Computed values

With PBEsol, we obtain for KRbBr₂F₂ [Cmme] (2/2 superlattice) an enthalpy of formation of -1.91 eV/atom.